reaction Mo((CH3)3CN)2Cl2* → Mo((CH3)3CN)Cl2* + (CH3)3CN* on Mo(110) precovered with 3.4 C2H5 per nm², periodic surface cell of 1.75 square nanometres / harmonic transition-state theory on rev-vdW-DF2 (remark: this method missed its lab check on clean surfaces' barriers; may be too fast, as any rise to the separated fragments isn't counted) / log10(reaction probability per collision from the gas) at 300 °C, site blocking by the layer ignored 0.0